First-principles data

crystal & case & method & remark & ground-state Bader charge of Hf [e] & final-state partial charge on Hf from Bader analysis, including the charge of the core hole [e] \\
\hline
monoclinic HfO₂(001) after amination, with bridge-bonded NH₂ at 3.8 nm⁻² and bridge-bonded OH at 3.8 nm⁻² & surface Hf atom (bonded to 5 O and N, and to O of the adsorbate; 1.3 Å below the adsorbate-free surface's top heavy atom) beside intact adsorbed acetic acid, adsorbed at a surface density of 0.95 × 10¹⁴ per cm² & r²SCAN on r²SCAN+rVV10 geometries & the surface is metastable, as it has a lower form; at best metastable, as a reacted form is lower; a bond of the surface opens & 2.61 & 2.75 \\